Simulation summary

BaY2O4 in Fd-3m, neutral Ba vacancy, 28-atom cell by HSE06 hybrid DFT -> calculated widest gap near the Fermi level 3.206 eV, calculated gap between filled and empty levels 1.407 eV, net spin moment of the cell 2 μB, largest spin moment on one atom 0.497 μB